First-principles data

When a (010) film of Ta2O5 (about 13 Å thick, with S for the outermost O) is calculated with PBE, the vacuum work function is 4.2 eV.

When the (010) surface of Ge1 O4 Si1 (Cmmm, No. 65) (9.2 Å film) is calculated with PBE, the calculated minimum direct band gap is 1.703 eV.

When Cd2 S1 Te1 (P$\bar{4}$m2, No. 115) is calculated with HSE06@PBE, the calculated band gap E$_g$ is 1.2 eV.

When yttrium at the magnesium position (Y$_{Mg}$) (site 1 of 3) in Mg3 O8 Zn5 (P3m1, No. 156) (1 in 9) is calculated with PBEsol, the unit cell dimension a is 3.306 angstrom, the lattice constant c is 20.47 angstrom, the average distance from the impurity site to the 4 nearest atoms is 2.148 angstrom and the relative change in mean atomic volume is 2.112 %.